With transition-state theory on optB88-vdW//r2SCAN+rVV10 (no better than guessing on published processes), we obtain for the initial uptake of MoCl5 after the inhibitor (dimethylamino)trimethylsilane (100 Pa; a full layer wherever it stays) on bare Mo(110) versus bare amorphous Al2O3 (partial pressure of the precursor: 10 Pa) (remark: r2SCAN+rVV10 missed its lab check on sticking probabilities; first steps on ideal surfaces, not a film's selectivity; one patch of a glass that a learned potential made; this approach missed its lab check on selectivity; uptake on Mo(110) may be too high) a log10 of the uptake rate on Mo(110) over that on bare Al2O3 (550 °C) of 0.3.